{"compound": "gas-phase dissociative ionization e⁻ + Hdmamp → CH3C(CH2)(CH3)OH + NMe2⁺ (rearranged) + 2 e⁻", "system": "parent molecule: 1-dimethylamino-2-methyl-2-propanol", "method": "PBE0-D3(BJ)//ωB97X-D3(BJ)", "thermochemical reaction threshold ΔE(0 K) [eV]": 9.09}